First-principles data

HSE06 on r2SCAN geometries gives an O atom (bonded to 2 In and 1 Ga at 1.81 to 2.13 Å) in melt-quenched amorphous InGaZnO₄ (quench rate 3 K/ps) (melt-quench model no. 7, without defects) (remark: such values missed their lab check; a learned potential made the glass) a C_Q(¹⁷O) of 4.99 MHz.